DFT results

derived from DFT (r²SCAN) run on CaCN2 (R-3m) finished: energy gap E_g of the r²SCAN calculation used as input to G₀W₀ = 3.99 eV
r2SCAN meta-GGA run on BaMgZrTe4 (I-4, #82) finished: high-frequency dielectric constant ε_∞ (r2SCAN) = 6.65
r2SCAN meta-GGA run on Nb2MnFe3 (P63/mmc), (10-13) surface finished: surface energy per unit area = 2.61 J m⁻²
r2SCAN meta-GGA run on Cs2Cm2O5 (Fmmm, #69) finished: volume = 24.4 Å³/atom
r2SCAN meta-GGA run on ErZrSbO5 (P2/c, #13) (remark: 4f levels left out) finished: calculated electronic band gap = 3.21 eV
r²SCAN+rVV10 run on (NH4)4P4O12 (Cmce, #64) finished: E_f = -1.33 eV/atom
r2SCAN meta-GGA run on Mn4NiCu4 (I4/mmm, #139) finished: magnetic moment per atom = 0.00 Bohr magnetons per atom
r2SCAN meta-GGA run on MoReC (Pna2_1, #33) finished: compression modulus = 343 GPa
r²SCAN+U run on Cu3Fe3Sc5CrO15 (P31m, #157) (remark: the magnetic order is undecided) finished: maximum on-site magnetic moment = 3.83 μ_B, saturation magnetization = 0.07 T, energy of the lowest non-ferromagnetic order relative to the ferromagnetic state = -186 meV per magnetic atom
r²SCAN+U run on Bi3WO7 (C2, #5) finished: volume = 14.8 Å³/atom
r2SCAN meta-GGA run on La2CoN3 (Immm, #71) finished: E_f = -1.06 eV/atom
r²SCAN+rVV10 run on CsGa3Te8Cl12 (P1, #1) finished: E_f = -0.99 eV/atom
r²SCAN+rVV10 run on GaC3N5 (P1, #1) finished: E_f = -0.09 eV/atom
r2SCAN meta-GGA run on TiNbNi2 (R3m, #160) finished: E_f = -0.29 eV/atom
r2SCAN meta-GGA run on Ta3CoB4 (I4_1/amd, #141) finished: E_f = -0.73 eV/atom
DFT (PBEsol) run on Nb3CrZn2C (Fd-3m) finished: calculated electronic band gap = 0.00 eV
r²SCAN+U run on Fe5O8 (P2_1/c, #14) finished: E_f = -1.56 eV/atom
DFT (PBEsol) run on Ti4MnNi3Pb2Sb2 (Cmm2, #35) (remark: the magnetic order is undecided) finished: magnetic moment per atom = 0.00 Bohr magnetons per atom
r2SCAN meta-GGA run on MgAl2RuO6 (R-3) finished: G = 117 GPa, Young's modulus E = 299 GPa
r²SCAN+rVV10 run on GeSiN2S (C2, #5) finished: calculated electronic band gap = 2.28 eV
r2SCAN meta-GGA run on Mg2Ta2O5 (P-3m1, #164) finished: density = 8.42 g/cm^3, energy above the lowest-energy combination of other phases = 243 meV/atom, cohesive energy (E_coh) = 6.31 eV/atom
HSE06 hybrid DFT run on Li5In2VS8 (P-42m, #111) finished: density = 2.74 g/cm^3, energy above the lowest-energy combination of other phases = 57 meV/atom
HSE06 hybrid DFT run on CaV6Re4O24 (R-3, #148) finished: magnetic moment per atom = 0.00 Bohr magnetons per atom
r2SCAN meta-GGA run on Zn3Au10F8 (P2/m, #10), ISPIN = 1 finished: E_f = -1.23 eV/atom